Calculated properties

| Crystal | Symmetry | Case | Method | Remark | Result |
|---|---|---|---|---|---|
| W (110), bare | - | bis(cyclopentadienyl)dihydridomolybdenum adsorbed on a full inhibitor layer of (dimethylamino)trimethylsilane (bound by SiMe3(NMe2) → SiC5H14N* + ½ H2; 2.0 per nm²), surface cell area 1.48 nm², p = 10 Pa | transition-state theory on rev-vdW-DF2//r2SCAN+rVV10 | not checked against measurements; with estimated vibrations | log10(equilibrium coverage) of the molecularly adsorbed species at 250 °C, as a fraction of sites and with reactions neglected -8.5 |
| gas-phase dissociative electron attachment e⁻ + GeMe(vinyl) → GeMe + C2H3⁻ | - | - | B2GP-PLYP-D3(BJ)//ωB97X-D3(BJ) | not checked against measurements | thermodynamic energy threshold E_thr at 0 K 2.63 eV |
| loss of one F atom from adsorbed Mo(PF)F2 to the Mo(110) surface, leaving Mo(PF)F* and F* | - | - | rev-vdW-DF2 | this method puts whole depositions too far uphill | reaction energy for separately adsorbed reactants and products -0.27 eV |
| amorphous-phase InGaZnO4 | - | O atom (bonded to 2 In and 1 Zn at 1.92 to 2.11 Å), sample 1, generated by quenching, no defect introduced | LAK on r2SCAN geometries | such values missed their lab check; a learned potential made the glass | ¹⁷O quadrupolar coupling constant C_Q 3.03 MHz |
| an isolated pair of neutral As and Zr atoms | - | lowest electronic state found, head-on collision, by centre-of-mass energy | scalar-relativistic ωB97M-V | not checked against measurements | distance of closest approach at 1 eV 1.845 Å; distance of closest approach at 3 eV 1.771 Å; distance of closest approach at 10 eV 1.613 Å; distance of closest approach at 30 eV 1.396 Å; distance of closest approach at 100 eV 1.112 Å; distance of closest approach at 300 eV 0.854 Å |
| a Si dangling bond (backed by three N) with added H near the interface of SiO2 on Si3N4 | - | 6.8 Å into the amorphous Si3N4 from interface 1 | HSE06 hybrid DFT | one site in one model | total spin magnetic moment (q = 0) 0.00 Bohr magnetons |
| gaseous W(CO)4(NH3) | - | name: amminetetracarbonyltungsten | r2SCAN-D4//ωB97X-D3(BJ) | not checked against measurements | vertical ionization energy 7.62 eV; adiabatic IE 7.54 eV; VEA 1.09 eV; electron affinity (adiabatic) 1.45 eV; negative-ion vertical detachment energy 1.64 eV |
| Cl-Si(111) with one Si-Cl bond on each topmost Si atom | - | recoil ejection of SiCl from the surface, kick 25° from the outward normal at a random open azimuth to the group SiCl as a whole, which has 3 Si-Si bonds to the surface and whose Si lies 2.06 Å below the highest atom, 1.15 nm² cell at 0 K | r2SCAN molecular dynamics | this method missed its lab check on differences between elements' cohesive energies; the threshold for a recoil of one of its atoms alone could be quite different | recoil energy threshold 9.32 eV; threshold recoil energy normalized to the frozen-atom removal energy 1.52 |
| amorphous In-Ga-Zn-O (In:Ga:Zn = 4:2:3) | - | In atom (with a share of the trapped electrons; neighbours O at 2.11, 2.19, 2.21 and 2.26 Å; nearest metal In at 2.83 Å; 3.32 Å from the defect) at interstitial H (charge -1; as a hydroxyl; nearest metals Ga at 2.4 Å, Zn at 2.6 Å, Zn at 2.8 Å, In at 2.9 Å and Ga at 3.0 Å) | r2SCAN meta-GGA | such values missed their lab check, which had only other elements; a learned potential made the glass; metals trap two of the electrons, and in HSE06 such forms are almost never as stable as charge +1 | ¹¹⁵In C_Q -318 MHz; η (EFG) 0.59 |
| the reaction Ti(N(CH3)2)2(Cp)* → Ti(N(CH3)2)(Cp)* + N(CH3)2* on Si-terminated C49-TiSi2(021) (axes a < c < b) | - | - | optB88-vdW//rev-vdW-DF2 | the same calculation in rev-vdW-DF2 missed its lab check; the saddle has no imaginary mode on a rigid slab | activation energy from the adsorbed reactant 0.13 eV |
| [CrF(OH)(H2O)4]+ in water | - | S = 3/2 state in an octahedral environment | ωB97M-V/SMD//B3LYP-D4 with no outer waters | - | highest occupied molecular orbital (HOMO) energy -10.044 eV; E(LUMO) (may correspond to a diffuse state) 0.424 eV; continuum-model energy of solvation -448.1 kJ mol⁻¹; dipole moment about the center of mass 16.21 D |
| reaction Rh(MeCp)(chd)* → Rh(cyclo[CH2CHCHCHCHCH])(MeCp)* + H* on Rh(211) | - | chd: 1,3-cyclohexadiene | harmonic transition-state theory on rev-vdW-DF2 | this method missed its lab check on barriers; a bond is so stretched that an adsorbate may be little more than its pieces; DFT didn't follow the whole path | log10 of the backward rate constant in site⁻¹ s⁻¹ at 300 °C and unit coverages -6.7 |
| the reaction C2H5* → CH3* + CH2* on Hf/N-terminated HfN(100) | - | - | optB88-vdW//rev-vdW-DF2 | not checked against measurements; the program warned about an electronic state | reaction energy for separately adsorbed reactants and products 0.29 eV |
| intermediate of the gas-phase ligand exchange InCp + AlH3 → InH + AlH2Cp | - | spin multiplicity 1, containing both the breaking and the forming bonds | ωB97X-D3(BJ) | - | Al-C internuclear distance for the bond formed in going from reactants to products 2.06 Å; Mayer bond order (MBO) of the Al–C bond created during the reaction 0.99 |
| α-cristobalite SiO2(101) with 4.9 NH2 per nm² | - | band of the symmetric N-H stretch of weakly hydrogen-bonded NH2 bonded to Si (the lower in wavenumber of 2 such; 4 modes per cell), 1.6 nm² cell | r2SCAN+rVV10 | one of several forms of this termination | d_avg of the bonds involved in the stretching mode 1.018 Å; interatomic force constant along the bond axis, from the Cartesian Hessian 40.1 eV/Å²; hydrogen-to-nitrogen distance in the hydrogen bond 2.45 Å |
| H-terminated Si0.5Ge0.5(100)-(2×1) (one H per dimer atom) | - | PH3 adsorbed, simulation cell cross-section 1.22 nm² | rev-vdW-DF2//r2SCAN+rVV10 | not checked against measurements; one random arrangement of the alloy | molecular E_ads, negative for exothermic adsorption -0.22 eV |
| In3AlAs4 (indium aluminum arsenide) | P-43m | Mg(In) center, ordered alloy, chemical potentials referenced to the elemental phases | HSE06 hybrid DFT | not checked against measurements | defect formation enthalpy with the Fermi energy at midgap -0.05 eV; energetically most favorable charge state, Fermi level halfway between VBM and CBM -1 e; formation energy at the VBM for charge state -1 0.47 eV |
| hydroxylated α-Al2O3(0001) surface with 5.1 terminal and 5.1 bridging OH groups per nm² | - | band of the bend of OH bonded to Al (mixed with the antisymmetric Al-O stretch of OH bonded to three Al; bend of OH bonded to three Al; 7 modes per cell), supercell cross-section 1.4 nm² | rev-vdW-DF2 | not checked against measurements | infrared intensity per cell for polarization perpendicular to the surface 490 km/mol |
| bare (0001)-oriented ruthenium surface | - | C atom (bonded to H, 2 C and Ru, and to 3 Ru of the surface) of intact adsorbed Ru(EtCp)2, adsorption density 0.99 nm⁻² | r2SCAN on r2SCAN+rVV10 geometries | at best metastable, as a reacted form is lower | ground-state Bader charge of C -0.29 e; atoms-in-molecules (AIM) charge on C with the core vacancy present and its charge counted -1.17 e; Bader electrons gained by the adsorbate upon core-hole creation (overestimates the charge transfer) 0.73 |
| NbNiAs2 | Pnma | r2SCAN structure, axes b < a < c | r2SCAN meta-GGA | - | ⟨vF⟩ 3.68 ×10⁵ m/s |
| zinc-blende CdS | F-43m | Ru on Cd's site | r2SCAN meta-GGA | this charge state isn't settled | Bader charge on Ru for defect charge state q = 0 0.82 e |
| neutral Cu atom interacting with a neutral Cs atom in vacuum | - | unrestricted formalism, lowest electronic state obtained | scalar-relativistic ωB97M-V | unlike r2SCAN's | twice the total spin projection (2S_z) at 0.6 Å 2; twice the total spin projection (2S_z) at 0.7 Å 0.00 |
| cleavage of the Si–Si bond in the Si cluster model Si(SiH3)2(OH)-SiH3 by aqueous OH⁻ | - | with 3 extra explicit water molecules and 1 M etchant, via an associative route | ωB97M-V/C-PCM//B3LYP-D4 | this method missed its lab check | ΔGRC relative to isolated reactants (T = 25 °C) -19.6 kJ mol⁻¹; Gibbs free energy of the first transition state (Si-O bond formation and H transfer) relative to the separated reactants at 25 °C 32.9 kJ mol⁻¹; Gibbs free energy of the first intermediate (adduct) relative to the separated reactants at 25 °C 3.2 kJ mol⁻¹; relative Gibbs energy of TS2 (Si-Si cleavage, 25 °C, separated reactants = 0) 20.1 kJ mol⁻¹; second-intermediate free energy referenced to the free reactants (bond broken, entering group bonded to the centre, 25 °C) -5.6 kJ mol⁻¹; Gibbs free energy of TS3 (H transfer) relative to the separated reactants at 25 °C -3.3 kJ mol⁻¹ |
| freestanding HfO2 membrane with (101) faces and 8 cation layers, derived from the polar oIII polymorph (Pca2_1) | - | c as polar axis, positive polar surface decorated with Cl⁻ and negative one with H⁺, areal density 1 per 36 Å² each | one-shot HSE06 on r2SCAN+rVV10 orbitals and geometries | not checked against measurements | surface energy σ (mean of both faces, relative to the crystal and free HCl at 0 K) 1.15 J m-2; ΔE vs. bulk m-phase (P21/c) and free HCl at 0 K 397.8 meV per cation; energy of the parent bulk crystal relative to the bulk monoclinic (P21/c) phase 71.9 meV per cation; adsorption energy ΔE_ads of HCl on the bare slab, normalized per pair of surface charges added (negative if stabilizing) -3.559 eV |
| amorphous In2O3 | - | In atom (bonded to 5 O; 3.16 Å from the defect) at interstitial H (charge -1; as H on metal; nearest metals In at 1.8 Å, In at 1.9 Å, In at 3.2 Å, In at 3.3 Å and In at 3.4 Å) | HSE06 on r2SCAN geometries | such values missed their lab check, which had only other elements; a learned potential made the glass; usually not the lowest form at this charge; includes a lasting rearrangement of the glass | ¹¹⁵In C_Q 266 MHz |
| La3Cu4P4O2 | I4/mmm | relaxed using the r2SCAN functional | LAK + Boltzmann transport with a constant mean free path | the same calculation in r2SCAN missed its lab check; a component's sign depends on the scattering that is assumed; may not be converged; so anisotropic that a polycrystal's value can lie far from the mean | normal Hall coefficient at 295 K (low field along a, negative for n-type conduction) 14.3 ×10⁻¹⁰ m³/C; low-field ordinary Hall coeff. (295 K, B ∥ c, n-type negative) 3.43 ×10⁻¹⁰ m³/C; ordinary ⟨RH⟩ (295 K, B → 0, orientation average) 10.7 ×10⁻¹⁰ m³/C |
| a-InGaO (In:Ga = 1:5) | - | O atom (bonded to 3 Ga at 1.85 to 1.96 Å), sample 2, generated by quenching, no defect introduced | HSE06 on r2SCAN geometries | such values missed their lab check; a learned potential made the glass | ¹⁷O quadrupolar coupling constant C_Q 4.09 MHz |
| Br/Cu(100) with 1.0 Br atoms nm⁻² adsorbed on the originally clean surface | - | reaction HBr(g) → Br(surface) + 1/2 H2(g), 1.01 nm^2 surface supercell | RPBE//r2SCAN+rVV10 | r2SCAN+rVV10 missed its lab check | avg. reaction energy, zero to current coverage -1.04 eV |
| amorphous Ga2O3 | - | O atom (bonded to 3 Ga; 3.56 Å from the defect) at an O vacancy holding two H (charge +2; as one H on metal and a hydroxyl; the missing O was bonded to 3 Ga; nearest metals Ga at 1.8 Å, Ga at 1.9 Å, Ga at 2.2 Å, Ga at 2.8 Å and Ga at 2.9 Å) | r2SCAN meta-GGA | not checked against measurements; a learned potential made the glass; without the cell's charged background, about 0.2 eV higher per unit of positive charge; with the core hole its sign may differ | O 1s XPS binding energy shift (initial-state approximation) referenced to the mean of all O sites in the defect-free film -0.36 eV; initial-state O 1s core-level binding energy shift relative to the same atom in the defect-free structure 0.18 eV |
| charge-compensated Gd-doped tetragonal ZrO2 (P42/nmc) with Gd on 12.5% of cation sites and vacancies on 3.12% of O sites | - | epitaxial constraint: polar phase (001), biaxial strain 0%, orientation of lowest energy for this phase, 1 SQS, Zr28Gd4O62 | DFT (PBEsol) | the same calculation in r2SCAN+rVV10 missed its lab check; the tetragonal cell is distorted, and is tetragonal only on average | average clamped static dielectric constant 34.4; static κ normal to the film at fixed strain, in-plane fourfold axis 37.2; lowest principal static dielectric constant at constant strain 25.7; median principal value of the static relative permittivity tensor, constant strain 36.8; maximum principal value of the clamped static dielectric tensor (constant strain) 40.7 |
| a-InGaO (In:Ga = 2:1) | - | O atom (bonded to 1 In and 3 Ga; 3.98 Å from the defect) at an O vacancy (charge 0; the missing O was bonded to 2 In and 1 Ga; nearest metals In at 1.5 Å, In at 1.8 Å, Ga at 1.9 Å, Ga at 3.5 Å and In at 3.6 Å) | LAK on r2SCAN geometries | such values missed their lab check; a learned potential made the glass | ¹⁷O quadrupolar coupling constant C_Q 2.31 MHz |
| gas-phase dissociative electron attachment e⁻ + c-C4F8 → c-C4F7 + F⁻ | - | parent molecule: octafluorocyclobutane | ωB97M-V//ωB97X-D3(BJ) | not checked against measurements | thermodynamic energy threshold E_thr at 0 K 1.53 eV |